hexagonal BaCoO3 | r2SCAN meta-GGA | density 6.22 g/cm³ | energy above competing phases -61 meV/atom | cohesive energy 5.11 eV/atom | states at Fermi level 0.50 per eV per atom; vs expt.: density = 6.1 g/cm³ (BaNiO3 type)